DFT results

α-aluminium oxide, Ru_i center, charge +1, spin 1/2, about Ci symmetry, nucleus: Ru with 6 O at 2.08 to 2.23 Å and 2 Al at 2.23 to 2.24 Å, part of the defect and with the most spin by r2SCAN on HSE06 geometries (remark: transition-metal guests' couplings missed their lab check; the orbital term is left out, and may be large) => isotropic ¹⁰¹Ru hyperfine coupling a 57.1 MHz, axial ¹⁰¹Ru hyperfine coupling b (A∥ = a + 2b) -31.8 MHz